First-principles data

formula	symmetry	system	functional	remark	result
In6Ga6PN9As2	P3m1	middle pair	HSE06	-	calculated HOMO-LUMO energy gap ΔE_HL 0.000 eV
SrB2C2	I4/mcm	-	PET-OMAD-S (machine-learned potential)	without LO-TO splitting	highest phonon wavenumber at q = 0 (without LO–TO splitting) 1272 1/cm
Zr2N2Se	P63/mmc	Si substituting for N, 1 in 16	r²SCAN+D3(BJ)-ATM	doubtful: the moment doesn't fit the electron count, so bands are partly filled on this k-mesh	M_tot per cell 0.778 μB; highest spin magnetic moment among all atomic sites 0.159 μB
KRb2Ag3O6	P2/m	-	PBEsol	-	polycrystalline shear wave velocity 2.043 km/s; Debye temperature Θ_D from the average sound velocity 266.5 K
Y2Sc5GaN8	C222	N_i^{0} defect, cell size N_atoms = 32	HSE06	doubtful	calculated largest energy gap near the Fermi level 1.044 eV
Ba4HfZrO8	Cmmm	-	r²SCAN	-	enthalpy of formation -3.47 eV atom⁻¹
CuCr5Se8	I-4m2	-	HSE06	-	near-Fermi-level density of states (DOS, window half-width ≈ 0.4 eV) 0.175 states/eV per atom; spin polarisation in the vicinity of the Fermi level 71.17 %; highest spin magnetic moment among all atomic sites 3.501 μB
Au3In2Bi2	C2/m	(001) facet, 5.7 Å thick film	r²SCAN	-	work function φ 3.98 eV
Pd3AuTe8	C2/m	Au_Pd^{0} defect (site 2 of 2), vs. pure elements, 36 atoms/cell	HSE06	doubtful: it includes the strain energy of another functional's geometry	defect formation enthalpy ΔH_f 1.02 eV
Mg2InN	R-3m	V_In^{0} defect, vs. pure elements, 28 atoms/cell	r²SCAN	-	defect formation enthalpy ΔH_f 0.55 eV
Pt5Cu	C2/m	(100) facet, 5.8 Å thick film	HSE06	-	calculated energy gap 0.00 eV
Y5Co2Pt	Fmmm	Ni_Co defect, substituted fraction x = 1/8	HSE06	-	near-Fermi-level density of states (DOS, window half-width ≈ 0.4 eV) 0.580 states/eV per atom
CoPd8	I4/mmm	V_Pd^{0} defect (next to 1 Co and 11 Pd), cell size N_atoms = 27	PBEsol	doubtful	M_tot per cell 12.92 μB
NbPt2Pd6	C2/m	(001) facet, 17.7 Å thick film	SCAN+rVV10	-	work function φ 5.08 eV
MgAgBi	F-43m	(110) facet, 16.4 Å thick film	PBEsol	-	E_surf 0.62 J/m2
Co4PtNi	P6/mmm	(11-20) facet, 8.0 Å thick film	PBEsol	-	net spin moment 1.38 μ_B/atom